Simulation summary

According to RPA@r²SCAN, orthorhombic RhIrPt2 (F222) has an energy of mixing ΔE_mix (reference states: RhPt3 and RhIr3, both in space group I4/mmm) of 34.56 meV/atom.